DFT results

Task: estimate the r2SCAN result for a Zn atom (bonded to 4 O; 2.42 Å from the defect) at interstitial H (charge +1; as a hydroxyl; nearest metals Zn at 2.4 Å, Zn at 2.5 Å, Zn at 2.6 Å, In at 2.7 Å and Zn at 2.9 Å) in amorphous InGaZnO4 (remark: such values missed their lab check; a learned potential made the glass; includes a lasting rearrangement of the glass).
Answer: ⁶⁷Zn quadrupole coupling constant (C_Q) -18.4 MHz and electric-field-gradient (EFG) asymmetry η 0.56